Simulation summary

At the r2SCAN+rVV10 with HSE06 band edges level, a substitutional Mg impurity at the In site (Mg_In) in tetragonal AlIn2Sb3 (I-4m2, #119) shows a (0/-) level relative to the valence band maximum of 0.02 eV and a (0/-) level's depth below the conduction band minimum of 0.91 eV. According to DFT-r2SCAN, a (001)-oriented orthorhombic Ga2HfZr3 surface (Fmm2, #42) (Hf termination above 2 Ga) has a workfunction of 3.5 eV. At the r2SCAN with HSE06 band edges level, a substitutional F impurity at the O site (F_O) in monoclinic K6O7Si2 (P21/c, #14) (site 4e at 0.01 0.21 0.43) shows a number of unpaired electrons in the +1 charge state of 0.00, a number of unpaired electrons in the 0 charge state of 1 and a number of unpaired electrons in the -1 charge state of 0.00. According to DFT-r2SCAN, a (100)-oriented zinc-blende InN surface (half a layer of In termination above N) has an outward relaxation of surface In atoms relative to the slab center of -0.54 Å.